Compound & System & Theory & Remark & Result \\
\hline
amorphous HfSiO4 & V on Hf's site & HSE06 & this method failed its lab check; a learned potential made the glass & σ[ε(+1/0)] over sites, level referenced to the VBM 0.43 eV; σ[ε(0/-1)] over sites, level referenced to the VBM 0.50 eV; σ[ε(-1/-2)] over sites, level referenced to the VBM 0.58 eV \\
a-As$_{18}$S$_{82}$ & - & r2SCAN+rVV10 & a learned potential made the glass & high-frequency relative permittivity (ε$_∞$) 5.20; static dielectric constant κ 6.22 \\
a-(SiO$_2$)$_{0.699}$(La$_2$O$_3$)$_{0.205}$(TiO$_2$)$_{0.096}$ & - & a learned potential & - & volumetric mass density 3.827 g/cm³; atomic density 67.514 atoms/nm³; cation coordination number (average) 5.144 \\
a-Si$_{0.87}$Ca$_{0.13}$O$_{0.478}$N$_{0.928}$ & - & r2SCAN+rVV10 & a learned potential made the glass & vibrational specific heat (harmonic, T = 500 K) 0.938 J/(g K); vibrational specific heat (harmonic, T = 600 K) 1.00 J/(g K) \\